compound; system; functional; remark; result
subsurface interstitial C under the Rh(100) surface; 1.7 C atoms/nm², most stable site 2.15 to 4.3 Å deep; BEEF-vdW on rescaled rev-vdW-DF2 geometries; the same calculation in rev-vdW-DF2 missed its lab check on pure metals; "absorption energy (C taken from gaseous CH4 minus 2 H2, negative if exothermic) 2.07 eV; energy relative to C on the surface 1.24 eV"
subsurface S interstitial at the Si-terminated (112) surface of tetragonal MoSi2; S in its lowest-energy position at 2.15–4.3 Å depth, 1.2 atoms nm⁻²; rev-vdW-DF2; "this method missed its lab check on pure metals; metastable, as a structure with a displaced host atom lies over 1 eV lower"; "absorption energy (S taken from gaseous H2S minus H2, negative if exothermic) 4.95 eV; energy relative to S on the surface 6.34 eV"
H absorbed interstitially just under the (111) surface of Cu; areal hydrogen concentration 2.0 nm⁻², lowest-energy configuration with the atom in the first 2.15 Å below the surface; r2SCAN+rVV10 on rescaled rev-vdW-DF2 geometries; the same calculation in rev-vdW-DF2 missed its lab check on pure metals; "absorption energy (H taken from gaseous ½ H2, negative if exothermic) 0.43 eV; energy relative to H on the surface 0.78 eV"